Calculated properties

## unsupported (011) nanosheet comprising 8 cationic layers of orthorhombic Pca21-HfO2, polarization along c, 1 OH⁻ adsorbed on the positive surface and 1 H⁺ on the negative surface per 37 Å² cell
r²SCAN+rVV10 results
remark: not checked against measurements; the bare film is only metastable; sensitive to the arrangement of H
IP − IP_bare (each from the bulk valence band edge and averaged over both faces): 0.49 eV